First-principles data

At the r2SCAN molecular dynamics level, one impact of a neutral 25 eV Ne atom on single layer of MoS2 (incident along the normal, aimed at a point 0.1 Å from the highest Mo atom, on a line that passes 1.77 Å from S at the top and 1.80 Å from S at the top, slab at 0 K) (remark: one trajectory, not a mean) shows a largest depth attained by Ne along the inward normal from the uppermost host atom (negative above it) of 0.17 Å, a projectile–Mo d_min over the whole run of 1.46 Å, a projectile–S d_min over the whole run of 1.86 Å, an energy of the most energetic S recoil in the target of 4.13 eV and an energy of the most energetic Mo recoil in the target of 5.86 eV.